Computed values

According to DFT (LDA), the (110) surface of RuNiAl2 (P4/mmm) (10.5 Å film) has an E<sub>vac</sub> − E<sub>F</sub> of 5.08 eV.
According to DFT-PBEsol, a Ge dopant on an As site in ordered In<sub>0.5</sub>Al<sub>0.5</sub>As<sub>0.5</sub>Sb<sub>0.5</sub> (R3m, rhombohedral) (substitution level 1/7) has a ΔE<sub>sub</sub> of 0.72 eV.
According to DFT-PBE, ordered NbAs<sub>0.25</sub>P<sub>0.75</sub> (Cm, monoclinic) has a unit cell dimension a of 11.99 Å, a lattice constant b of 3.363 Å and a unit-cell parameter c of 6.792 Å.
At the PW91 level, ordered Mg<sub>0.5</sub>Zn<sub>0.5</sub>Hf<sub>2</sub>N<sub>3</sub>I (I4/mmm, tetragonal) shows a volume of 15.3 Å3/atom.
According to DFT-PBE, ordered Ga<sub>0.2</sub>Al<sub>0.8</sub>As(11-20) surface (R3m, rhombohedral) (4.1-Å-thick slab) has a ⟨d<sub>NN</sub>⟩ of 2.418 Å, a film thickness (nucleus to nucleus) of 2.514 Å and a minimum atomic pair distance r<sub>min</sub> of 2.414 Å.
At the PBE+D3(BJ) level, a Bi dopant on a Te site (site 2 of 2) in ordered SnS<sub>0.5</sub>Se<sub>0.5</sub>Te (P3m1, trigonal) (doped with 12.5% bismuth) shows a unit cell dimension a of 3.946 Å, a unit-cell parameter c of 12.25 Å, a ⟨d⟩ from the doped site to its 3 NNs of 2.826 Å and a relative variation of the volume per atom of 0.883 %.
At the DFT-PBE level, PtCu(110) surface (P4mm, tetragonal) (5.8-Å-thick slab) (remark: doubtful: it includes the strain energy of another functional's geometry) shows a γ<sub>surf</sub> of 1.76 J m-2.
At the MACE-MPA-0 (machine-learned potential) level, Hf<sub>2</sub>CN(010) surface (Pmmn, orthorhombic) (9.1-Å-thick slab) shows a γ<sub>surf</sub> of 1.79 J m-2.
According to DFT (LDA), Na<sub>4</sub>OBr<sub>2</sub>(001) surface (I4/mmm, tetragonal) (21.8-Å-thick slab) (remark: doubtful: the cell may not be fully relaxed) has a CBM depth below vacuum of 2.36 eV.
At the DFT-PBE level, ZnGeAsP (I2<sub>1</sub>2<sub>1</sub>2<sub>1</sub>, orthorhombic) shows a volume of 22.0 Å3/atom.
According to DFT-PBE, a neutral S-on-Se antisite in Pb4S2SeTe (P-1) (32-atom cell, from the pure elements) (remark: doubtful: it includes the strain energy of another functional's geometry) has a defect formation enthalpy ΔH<sub>f</sub> of 0.02 eV.
According to DFT-PBEsol, Ge<sub>2</sub>HfSiN<sub>4</sub>O<sub>2</sub> (P1, triclinic) (remark: doubtful: it includes the strain energy of another functional's geometry) has a mixing energy relative to GeSiN<sub>2</sub>O and GeHfN<sub>2</sub>O in the Cm structure of 31.63 meV per atom.